Computed values

Crystal & Space group & Method & Result & experiment \\
\hline
Cs$_{2}$NiO$_{4}$Tl & Aem2 & r2SCAN+U & magnetization M 0.0 μB per atom & - \\
Cs$_{2}$F$_{5}$Fe & P4/mmm & r2SCAN+U & cell volume per atom 22 A^3/atom & - \\
AsClSr$_{2}$ & Pnma & r2SCAN & theoretical density 3.91 g cm⁻³; cohesive energy (E$_{coh}$) 3.92 eV/atom & - \\
Ba$_{2}$HfSe$_{6}$Ti & P3m1 & HSEsol & magnetization M 0.0 μB per atom & - \\
AlEuF$_{6}$Li & P2$_{1}$/c & r2SCAN & calculated minimum direct band gap 1.18 eV & - \\
Be$_{2}$HfNb$_{4}$P & I4/mcm & r2SCAN & theoretical density 8.19 g cm⁻³; energy above the convex hull of competing phases 82 meV atom⁻¹; cohesive energy (E$_{coh}$) 5.82 eV/atom; D(E$_{F}$) 0.65 per eV per atom & - \\
F$_{3}$La & I4/mmm & r2SCAN & theoretical density 6.59 g cm⁻³; energy above the convex hull of competing phases 143 meV atom⁻¹; cohesive energy (E$_{coh}$) 6.01 eV/atom & F3La (P-3c1): cohesive energy = 6.13 eV per atom (heats of formation); F3La (hexagonal, P-3c1): density = 5.9 g/cm³ (298 K) \\
LiN$_{2}$V & Pna2$_{1}$ & HSE06 & E$_{f}$ -0.9 eV/atom & - \\
PON & I-4m2 & r2SCAN & cell volume per atom 13 A^3/atom & - \\
MnO$_{2}$ & I4$_{1}$/amd & r2SCAN & VB-edge O(p) orbital fraction 76 % & - \\
Bi$_{2}$CaSe$_{4}$ & R-3m & rev-vdW-DF2 & theoretical density 6.49 g cm⁻³; energy above the convex hull of competing phases 19 meV atom⁻¹ & - \\
IrNaS$_{2}$ & P-3m1 & r2SCAN+rVV10 & E$_{f}$ -0.9 eV/atom & - \\